{"compound": "a-GaZnO (Ga:Zn = 1:1)", "system": "Ga atom (bonded to 4 O; 2.97 Å from the defect) at an O vacancy holding one H (charge +1; as H on metal; the missing O was bonded to 2 Ga and 2 Zn; nearest metals Zn at 1.8 Å, Zn at 2.0 Å, Ga at 2.5 Å, Zn at 3.0 Å and Ga at 3.0 Å)", "method": "HSE06 on r2SCAN geometries", "remark": "such values missed their lab check; a learned potential made the glass", "quadrupole coupling C_Q of ⁷¹Ga [MHz]": 29.4}